First-principles data

Calculations on rock salt Al0.83Sc0.17N with compensating vacancies on 4.17% of the cation sites and compensating vacancies on 4.17% of the N sites (stress-free, one quasi-random Al38Sc8N46 cell) with HSE06 on r2SCAN+rVV10 geometries (remark: the same calculation in r2SCAN+rVV10 missed its lab check) yield an energy relative to the wurtzite phase of 114.1 meV per formula unit.
With LDA, we obtain for rock-salt AlN co-doped with 25 at.% Zn and 25 at.% Si (cation basis) (zero stress, one Al$_{24}$Zn$_{12}$Si$_{12}$N$_{48}$ special quasirandom structure (SQS)) (remark: the same calculation in r2SCAN+rVV10 missed its lab check) an energy relative to the wurtzite phase of 466.7 meV per formula unit.
Calculations on magnesium and titanium co-doped AlN, hexagonal BN-like polymorph with planarity enforced, 4.17% and 4.17% of cation sites respectively (zero stress, one Al$_{44}$Mg$_{2}$Ti$_{2}$N$_{48}$ special quasirandom structure (SQS)) with HSE06 on r2SCAN+rVV10 geometries (remark: not checked against measurements) yield an energy relative to the wurtzite phase of 175.7 meV per formula unit.
Calculations on vacancy-compensated Ti-doped zinc-blende Al$_{0.75}$Sc$_{0.25}$N (Ti on 12.5% and vacancies on 4.17% of cation sites) (zero stress, one Al$_{28}$Sc$_{12}$Ti$_{6}$N$_{48}$ special quasirandom structure (SQS)) with LDA (remark: not checked against measurements) yield an energy relative to the wurtzite phase of 126.2 meV per formula unit.
With PBEsol, we obtain for Sc-doped rocksalt GaN with 37.5% of the cation sites substituted (zero stress, one Ga$_{30}$Sc$_{18}$N$_{48}$ special quasirandom structure (SQS)) (remark: the same calculation in r2SCAN+rVV10 missed its lab check) an energy relative to the wurtzite phase of 275.7 meV per formula unit.
With r2SCAN+rVV10, we obtain for rock-salt AlN co-doped with 8.33 at.% Zn and 4.17 at.% Ta (cation basis) (zero stress, one Al$_{42}$Zn$_{4}$Ta$_{2}$N$_{48}$ special quasirandom structure (SQS)) (remark: this method missed its lab check) an energy relative to the wurtzite phase of 333.2 meV per formula unit.
Calculations on zinc and hafnium co-doped AlN, hexagonal BN-like polymorph with planarity enforced, 16.7% and 16.7% of cation sites respectively (zero stress, one Al$_{32}$Zn$_{8}$Hf$_{8}$N$_{48}$ special quasirandom structure (SQS)) with PBEsol (remark: not checked against measurements) yield an energy relative to the wurtzite phase of 130.5 meV per formula unit.
With PBEsol, we obtain for magnesium and silicon co-doped zinc blende GaN, 25 at.% Mg and 25 at.% Si on the cation sublattice (zero stress, one Ga$_{24}$Mg$_{12}$Si$_{12}$N$_{48}$ special quasirandom structure (SQS)) (remark: not checked against measurements) an energy relative to the wurtzite phase of 24.7 meV per formula unit.